Calculated properties

HCl_ads → Cl_ads + H_ads on the Si termination of C49-TiSi₂(021) (unit cell with a < c < b) by RPBE//rev-vdW-DF2 → E_TS − E_IS, with the adsorbed reactant as initial state 0.18 eV, transition-state energy referenced to the vapor-phase reactant 0.17 eV